DFT results

| compound | symmetry | system | theory | remark | result |
|---|---|---|---|---|---|
| tetragonal BaMgAu2Ga intermetallic | I-4m2 | - | r2SCAN meta-GGA | - | density of states within about 0.4 eV of the Fermi energy 0.506 states/eV per atom |
| triclinic In6Al2N5P3 | P1 | cobalt replacing aluminum (next to 1 N), site fraction 1/4 | r2SCAN meta-GGA | doubtful: the average over energy may be far from the value at the Fermi level itself, and can even change the other way | density of states within about 0.4 eV of the Fermi energy 0.098 states/eV per atom |
| CsCl-type RhIn | Pm-3m | Si substituting for In, 3.7% Si | HISS | - | density of states within about 0.4 eV of the Fermi energy 0.406 states/eV per atom |
| orthorhombic tantalum molybdenum silicide Ta7MoSi4 | Imma | far configuration | HSE06 hybrid DFT | - | density of states within about 0.4 eV of the Fermi energy 0.464 states/eV per atom |
| hexagonal Ta2RuAl3 intermetallic | P63/mmc | - | r2SCAN+D3(BJ)-ATM | - | density of states within about 0.4 eV of the Fermi energy 0.606 states/eV per atom |
| Au3SnBi3 | R-3 | - | HSE06 hybrid DFT | - | density of states within about 0.4 eV of the Fermi energy 0.403 states/eV per atom |
| cubic HfIrCuAl intermetallic | F-43m | vanadium replacing hafnium, site fraction 1/8 | HSE06 hybrid DFT | - | density of states within about 0.4 eV of the Fermi energy 0.468 states/eV per atom |
| trigonal MoVS3Se | P3m1 | neutral vacant molybdenum site (next to 6 S), 36 atoms per supercell | rVV10 | - | density of states within about 0.4 eV of the Fermi energy 0.314 states/eV per atom; spin polarisation in the vicinity of the Fermi level -26.94 %; total magnetic moment per cell 5.243 μ_B; highest spin moment of any atom 0.814 μ_B |
| cubic V6PdAl intermetallic | Pm-3 | - | MS-PBEl | - | density of states within about 0.4 eV of the Fermi energy 1.261 states/eV per atom |
| Sr3Al11 | Immm | neutral Al vacancy (6-fold site), 42-atom cell | HSE06 hybrid DFT | - | density of states within about 0.4 eV of the Fermi energy 0.328 states/eV per atom |
| AgSi2Bi3 | Cc | - | GGA-PBEsol | - | density of states within about 0.4 eV of the Fermi energy 0.210 states/eV per atom |
| hexagonal scandium cobalt silicide Sc2Co3Si | P63/mmc | - | MS-B86bl | - | density of states within about 0.4 eV of the Fermi energy 0.904 states/eV per atom |
| Pd4Ge | Cmmm | - | DFT-LDA | - | density of states within about 0.4 eV of the Fermi energy 0.508 states/eV per atom |
| ZrNbSnS6 | P3m1 | Se substituting for S (site 5 of 6), 1 in 24 | HSE06+D3(BJ) | - | density of states within about 0.4 eV of the Fermi energy 0.191 states/eV per atom |
| trigonal TaPt2S3Se3 | P3m1 | - | v2-sregTM | - | density of states within about 0.4 eV of the Fermi energy 0.243 states/eV per atom |
| monoclinic Sc6Pd5In intermetallic | C2/m | neutral vacant scandium site (next to 1 In, 7 Pd and 6 Sc), 24 atoms per supercell | HSE06 hybrid DFT | - | density of states within about 0.4 eV of the Fermi energy 0.549 states/eV per atom |
| C54 TiSi2 | Fddd | arsenic replacing silicon, site fraction 1/24 | r2SCAN meta-GGA | - | density of states within about 0.4 eV of the Fermi energy 0.328 states/eV per atom |
| zirconium chloride ZrCl | - | neutral vacant chlorine site in a sheet, 36 atoms per supercell | HSE06 hybrid DFT | - | density of states within about 0.4 eV of the Fermi energy 0.401 states/eV per atom |
| tetragonal CaLa2Zn3 intermetallic | P4/mmm | - | GGA-PBEsol | - | density of states within about 0.4 eV of the Fermi energy 0.826 states/eV per atom |
| CsCl-type CoAl | - | lithium replacing cobalt, site fraction 1/16 | r2SCAN meta-GGA | - | density of states within about 0.4 eV of the Fermi energy 0.375 states/eV per atom |
| rhombohedral palladium gold bismuth antimonide Pd3AuBi2Sb6 | R-3 | neutral gold antisite on the bismuth site, 48 atoms per supercell | r2SCAN meta-GGA | - | density of states within about 0.4 eV of the Fermi energy 0.391 states/eV per atom |
| hexagonal Hf2NiAl3 intermetallic | P63/mmc | - | r2SCAN meta-GGA | - | density of states within about 0.4 eV of the Fermi energy 0.770 states/eV per atom |
| tetragonal TaW3Mo2 intermetallic | P4/mmm | bismuth replacing tungsten (next to 4 Mo and 4 W), site fraction 1/12 | r2SCAN+rVV10 | - | density of states within about 0.4 eV of the Fermi energy 0.526 states/eV per atom |
| orthorhombic yttrium cobalt silicide Y5Co2Si | Fmmm | calcium replacing yttrium (5-fold site), site fraction 1/20 | GGA-PBEsol | - | density of states within about 0.4 eV of the Fermi energy 1.016 states/eV per atom |